DFT results

- V2Co2Zn (space group P4/mbm): DFT-LDA (remark: doubtful: it includes the strain energy of another functional's geometry) ΔH_f -0.18 eV per atom
- AlGa3PAs3 (space group P3m1, #156), (11-20)-oriented surface, 5.9 Å thick film: AM05 (remark: doubtful: it includes the strain energy of another functional's geometry) surface energy σ 0.66 J/m²
- KC2N2I (space group C2/m, #12), neutral K monovacancy, 24-site supercell, all Δμ = 0 relative to the elemental phases: GGA-PBEsol formation energy E_f 5.04 eV
- BaSi2 (barium disilicide) (space group P6/mmm, #191), (10-11)-oriented surface, 8.7 Å thick film: r²SCAN (remark: doubtful: the reference from which the result counts may be unsound) surface energy σ 0.40 J/m²
- LiInSi2O6 (space group C2/c), (001) surface, 10.1 Å film: GGA-PBEsol ionization potential 6.09 eV
- Ca5SrSe6 (space group P-62m, #189): GGA-PBEsol E_mix (ref. CaSe and SrSe, both P63/mmc) 6.229 meV per atom, hole conductivity effective mass (directional harmonic mean) 0.329 mₑ
- Al2InTi3 (space group P4/mmm, #123), (110)-oriented surface, 6.1 Å thick film: r²SCAN calculated band gap 0.00 eV
- Ir2V5Zr (space group P-4m2, #115): r²SCAN theoretical density 10.44 g/cm³, mean nearest-neighbour (NN) spacing 2.477 Å, unit cell dimension a 4.868 Å, lattice constant c 4.902 Å, mean V–neighbor distance (14 nearest neighbors) 2.832 Å
- Ir3Zn7 (space group P-1), Hg substituting for Zn (site 4 of 4), 1 in 21: vdW-DF-cx (remark: doubtful: it includes the strain energy of another functional's geometry) ΔE_sub 0.94 eV
- Ga4InP4As (space group R3m, #160), (11-20)-oriented surface, 3.9 Å thick film: HSE mean nearest-neighbour (NN) spacing 2.326 Å, film thickness (nucleus to nucleus) 2.680 Å, smallest interatomic separation 2.286 Å
- C15 Co2Nb (space group Fd-3m, #227), Hf dopant on a Co site, 1 of 16 replaced: HSE DOS within ~0.4 eV of E_F 0.823 states/eV per atom
- VS2 (space group Cmcm): PBEsol+DMFT largest local d moment surviving at long times in the paramagnet 0.472 Bohr magnetons, instantaneous d-shell moment (maximum over sites) 1.806 Bohr magnetons, mass enhancement m*/m 1.473
- gamma-magnesium orthogermanate, Cd dopant on a Ge site, 1 of 8 replaced: DFT-LDA total spin moment per cell 1.996 Bohr magnetons, maximum spin magnetic moment on a single atom 0.244 Bohr magnetons
- ZrHf3S7Se (space group Pm, #6), Pt dopant on a Hf site (site 2 of 3), 1 of 6 replaced: rev-vdW-DF2 calculated largest spacing between adjacent energy levels near the Fermi level 0.572 eV, calculated HOMO-LUMO energy gap ΔE_HL 0.572 eV
- HfV6Sn6 (space group P6/mmm): GGA-PBEsol DOS within ~0.4 eV of E_F 0.657 states/eV per atom, Hill shear modulus 90.37 GPa, VRH-averaged elastic modulus E 223.1 GPa, elastic constant C11 268.2 GPa, elastic constant C12 87.79 GPa, elastic constant C13 65.23 GPa
- Pb3S2Se (space group P4/mmm), Al substituting for Pb (next to 5 S and 1 Se), 1 in 12: GAM (remark: doubtful: it includes the strain energy of another functional's geometry) ΔE_sub 0.75 eV